Simulation summary

crystal; system; theory; result
TS4 for the aqueous cleavage of the Si-N bond in the Si(NH2)F2-NHSiH3 cluster model of silicon nitride by H2F3⁻; "3 further explicit waters, etchant at 1 mol/L, associative path; at this point: 3 H transfers"; B3LYP-D4/C-PCM; "Si-N distance (bond to the leaving group) 1.870 Å; magnitude of the imaginary frequency 955 cm-1"
the first intermediate in the aqueous cleavage of the Si-N bond of Si(NH2)2(OH)-NHSiH3 (a cluster model of silicon nitride) by F⁻; "6 further explicit waters, etchant at 1 mol/L, associative path; at this point: adduct"; B3LYP-D4/C-PCM; "Si-N distance (bond to the leaving group) 1.766 Å; Si-F distance (new bond) 1.777 Å; angle between the new bond and the bond to the leaving group 87 degrees"
second saddle point along the path for aqueous-phase Si–N cleavage by HF2⁻ in a Si(NH2)2(OH)–NHSiH3 cluster representing silicon nitride; "no further explicit waters, etchant at 1 mol/L, associative path; at this point: H transfer"; B3LYP-D4/C-PCM; "Si-N distance (bond to the leaving group) 1.774 Å; magnitude of the imaginary frequency 498 cm-1"
gas-phase reaction SiH3N(CH3)2 + HBr → SiH3Br + HN(CH3)2; -; ωB97X-D3(BJ); "Si-N distance (reacting bond in the first reactant) 1.72 Å; Si-N Mayer bond order (reacting bond in the first reactant) 1.11; Hirshfeld charge on the Si in the first reactant 0.34 e; H-Br distance (reacting bond in the second reactant) 1.42 Å; H-Br Mayer bond order (reacting bond in the second reactant) 0.99"
TS1 for F⁻ cleaving the Si-N bond of SiF3-N(SiH3)2, a Si3N4 cluster model, in water; "1 further explicit water, etchant at 1 mol/L, associative path; at this point: Si-F forms"; B3LYP-D4/C-PCM; "Si-N distance (bond to the leaving group) 1.695 Å; magnitude of the imaginary frequency 54 cm-1; Si-F distance (forming bond) 2.893 Å; angle between the forming bond and the bond to the leaving group 178 degrees"
third transition state in the aqueous cleavage of the Si-N bond of Si(OSiH3)3-NHSiH3 (a cluster model of silicon oxynitride) by HO2⁻ (keeping its O-O bond); "3 further explicit waters, etchant at 1 mol/L, associative path; at this point: Si-N breaks"; B3LYP-D4/C-PCM; "Si-N distance (bond to the leaving group) 2.615 Å; magnitude of the imaginary frequency 96 cm-1"
third transition state of HF attack on the silicon nitride model cluster SiF3-NHSi(NH2)3 in aqueous solution (Si–N cleavage pathway); "3 further explicit waters, etchant at 1 mol/L, associative path; at this point: 2 H transfers"; B3LYP-D4/C-PCM; "Si-N distance (bond to the leaving group) 1.903 Å; magnitude of the imaginary frequency 1085 cm-1"
second transition state in the aqueous cleavage of the Si-N bond of Si(NH2)(OH)2-NHSiH3 (a cluster model of silicon nitride) by two HF; "3 further explicit waters, etchant at 1 mol/L, its parts already together, associative path; at this point: 2 H transfers"; B3LYP-D4/C-PCM; "Si-N distance (bond to the leaving group) 1.803 Å; magnitude of the imaginary frequency 866 cm-1"